Task: estimate the r2SCAN ΔSCF result for the Rh_{i} defect in sapphire (alumina) (charge +3, atom: Rh with 6 O at 1.95 to 2.06 Å and 1 Al at 2.25 Å, part of the defect) (remark: such values missed their lab check, which had only other elements).
Answer: Rh 3d core-level shift with respect to Rh_Al in the 0 charge state 1.81 eV, Rh 3d initial-state CLS vs. Rh_Al (q = 0) 1.90 eV and final-state component of the Rh 3d CLS (vs. Rh_Al with q = 0) -0.09 eV